Calculated properties

crystal & space group & case & method & remark & result \\
\hline
C & Fd-3m & Be on C's site next to interstitial C, charge -1, spin 1/2, about C1 symmetry, nucleus: C with 4 C at 1.44 to 1.57 Å, 2.26 Å from the atom with the most spin & r²SCAN on HSE06 geometries & this charge is never the stable one; in a test radical the isotropic part was over 25% off the all-electron value & carbon-13 contact hyperfine coupling 73.5 MHz; anisotropic ¹³C HFC A_aniso (A∥ = A_iso + 2A_aniso) 5.77 MHz \\
4H-carborundum & - & defect pair of a Sc dopant on a Si site and a Ti dopant on a Si site, 4H polytype, charge 0, spin 1/2, on the quasi-cubic site of Si and the quasi-cubic site of Si, about C1 symmetry, nucleus: C with 4 Si at 1.87 to 1.90 Å, 2.8 Å from the atom with the most spin, the lower in isotropic coupling's size of 2 such & PBEsol on HSE06 geometries & - & carbon-13 contact hyperfine coupling 7.31 MHz; anisotropic ¹³C HFC A_aniso (A∥ = A_iso + 2A_aniso) 6.13 MHz; Voronoi spin population of the atom 0.057 electrons \\